Relaxed structures from a DFT study of these cases:
- a Si dangling bond (backed by two Si and one Ge, a centre of the Pb family) with added O near the interface of SiO2 on Si0.75Ge0.25(001) strained to Si
- a Si dangling bond (backed by two Si and one Ge, a centre of the Pb family) near the interface of SiO2 on Si0.75Ge0.25(001) strained to Si

They can include metastable forms and reference structures, such as a clean host or a free molecule. Learned potentials proposed many of the starting structures, and made any amorphous part.

A periodic cell (Ge20H5O70Si113, charge -1), relaxed in HSE06:
208
Lattice="10.8886 0 0 0 10.8886 0 0.5327 0.1803 30.2467" pbc="T T T"
O 2.833 8.194 0.163
O 8.335 2.716 0.263
Si 4.42 4.137 0.634
Si 1.674 7.101 0.603
Si 3.954 9.315 0.636
Si 1.296 1.282 0.712
Si 7.259 1.571 0.768
Si 7.475 7.388 0.778
Si 9.166 9.12 0.756
Si 9.45 3.783 0.852
Si 2.833 5.426 1.857
Si 2.833 0.034 1.97
Si 5.691 2.78 2.05
Si 8.333 5.53 1.982
Si 0.113 8.207 1.97
Si 5.597 8.207 1.953
Si 8.303 10.859 2.103
Si 0.058 2.605 2.181
Si 4.221 1.409 3.315
Si 1.514 4.073 3.316
Si 4.218 6.784 3.271
Si 7.007 4.156 3.402
Si 9.713 6.815 3.379
Si 1.484 9.556 3.35
Si 6.864 9.557 3.412
Si 9.623 1.286 3.53
Si 2.887 2.762 4.705
Si 2.883 8.179 4.661
Si 8.309 8.195 4.71
Ge 5.514 0.033 4.784
Si 8.319 2.768 4.784
Ge 0.153 5.417 4.757
Ge 5.545 5.452 4.755
Ge 0.139 10.827 4.849
Ge 1.544 6.84 6.132
Si 4.164 9.512 6.143
Ge 1.536 1.408 6.16
Ge 6.935 1.419 6.175
Si 4.196 4.074 6.155
Si 9.668 4.076 6.181
Ge 6.959 6.85 6.152
Si 9.617 9.483 6.193
Si 2.871 5.439 7.533
Si 8.318 5.445 7.534
Si 5.553 8.208 7.528
Si 11.009 8.16 7.533
Si 2.865 10.885 7.544
Si 8.296 10.893 7.542
Si 11.017 2.741 7.555
Si 5.556 2.765 7.554
Si 4.212 1.387 8.892
Si 9.635 1.386 8.904
Si 1.506 4.084 8.899
Si 6.957 4.092 8.9
Si 4.211 6.822 8.883
Si 9.66 6.811 8.902
Si 1.479 9.527 8.88
Si 6.926 9.545 8.9
Si 2.85 8.182 10.232
Si 8.304 8.19 10.239
Si 2.878 2.748 10.257
Si 8.304 2.754 10.293
Ge 11.005 5.42 10.3
Ge 5.58 5.455 10.284
Ge 5.564 10.922 10.306
Ge 10.982 10.873 10.28
Si 4.171 9.518 11.631
Ge 1.522 1.377 11.658
Si 4.204 4.087 11.667
Si 9.634 4.075 11.719
Ge 1.514 6.838 11.69
Ge 6.985 6.843 11.702
Si 9.586 9.523 11.673
Ge 6.946 1.426 11.76
Si 11.047 2.739 13.037
Si 10.918 8.153 13.018
Si 5.571 8.253 13.002
Si 2.823 10.813 13.036
Si 5.508 2.792 13.123
Si 8.308 5.44 13.125
Si 2.928 5.471 13.056
Si 8.309 10.883 13.115
Si 4.159 1.295 14.377
Si 9.721 1.372 14.409
Si 1.526 4.124 14.354
Si 4.29 6.902 14.384
Si 1.399 9.453 14.364
Si 6.924 4.119 14.502
Si 9.654 6.829 14.495
Si 6.873 9.544 14.465
Si 2.813 2.692 15.677
Si 8.411 2.783 15.732
Si 2.805 8.143 15.694
Si 10.941 10.758 15.748
Ge 11.022 5.374 15.813
Si 8.229 8.192 15.832
Ge 5.765 5.759 15.879
Ge 5.525 10.945 15.903
O 4.011 3.337 16.562
O 1.839 2.161 16.871
Si 7.265 1.266 17.086
Si 9.33 4.395 17.136
Si 1.764 6.554 17.083
Si 3.831 9.686 17.107
Si 9.321 9.767 17.087
Si 4.304 4.724 17.325
Si 1.363 0.723 17.421
Ge 6.929 7.16 17.549
O 8.297 10.962 17.594
O 2.934 5.541 17.665
O 2.666 10.678 17.768
H 10.141 3.555 18.084
O 6.701 2.14 18.353
O 1.075 7.297 18.363
O 9.925 9.012 18.425
Si 5.263 8.611 18.609
O 0.442 0.966 18.734
O 5.118 4.329 18.671
Si 6.359 3.452 19.231
Si 10.645 7.754 19.166
O 9.647 6.494 19.328
Si 8.088 5.987 19.395
O 7.646 4.404 19.46
O 5.849 9.893 19.474
O 4.68 7.577 19.759
Si 11.003 1.2 20.289
O 11.151 8.258 20.621
O 9.407 1.147 20.654
O 0.715 2.624 20.732
O 5.88 2.929 20.666
O 7.775 6.401 20.984
Si 5.66 10.373 21.005
O 0.795 10.855 21.105
O 4.625 0.703 21.209
O 3.275 2.931 21.244
Si 4.573 7.644 21.371
Si 4.709 2.28 21.538
O 7.102 10.865 21.515
O 1.635 4.967 21.568
Si 11.015 9.488 21.65
Si 1.777 3.342 21.7
Si 8.648 0.268 21.795
O 3.048 7.283 21.77
O 5.04 9.126 21.841
O 9.433 9.748 21.905
O 5.502 6.582 22.145
Si 7.025 6.105 22.377
Si 2.33 6.059 22.535
O 7.012 4.543 22.851
O 5.175 2.554 23.067
O 0.836 9.143 23.052
O 8.725 1.025 23.219
O 1.429 2.829 23.194
O 3.452 5.23 23.352
O 1.298 6.638 23.631
O 7.641 6.957 23.622
Si 6.216 3.527 23.834
H 1.893 3.208 23.943
Si 0.647 8.008 24.176
O 9.987 7.729 24.428
Si 8.108 1.235 24.685
O 7.214 2.582 24.683
O 5.37 4.417 24.895
Si 3.932 5.136 24.876
Si 8.558 7.223 24.919
O 7.225 10.82 25.127
O 4.049 6.603 25.533
O 2.779 4.223 25.565
O 1.311 8.496 25.552
O 9.352 1.464 25.696
O 8.728 5.836 25.755
O 7.968 8.387 25.892
O 5.457 8.851 25.941
H 2.741 10.546 25.97
Si 6.901 9.583 26.132
O 0.776 2.706 26.376
Si 4.556 7.681 26.627
Si 2.11 9.397 26.629
Si 10.17 2.247 26.837
Si 2.047 3.584 26.846
O 9.37 3.619 27.195
Si 8.976 5.196 27.218
O 3.264 8.425 27.262
O 3.119 2.635 27.591
O 6.928 10.219 27.631
O 5.3 4.158 27.655
O 5.408 6.839 27.732
O 1.623 4.788 27.824
O 1.087 9.951 27.758
O 10.185 6.03 27.934
O 5.364 1.46 27.997
O 10.353 1.185 28.055
O 7.609 5.363 28.056
Si 4.57 2.838 28.262
Si 6.026 5.458 28.318
Si 6.166 0.247 28.724
Si 0.582 5.54 28.796
Si 11.034 10.781 28.775
O 9.936 9.774 29.425
O 1.392 6.737 29.52
O 5.135 10.197 29.548
H 7.729 7.329 29.591
O 7.232 0.951 29.704
O 4.421 3.153 29.843
O 10.919 4.477 29.868
O 5.764 5.392 29.922
H 2.388 2.431 30.017
O 0.992 0.384 30.053
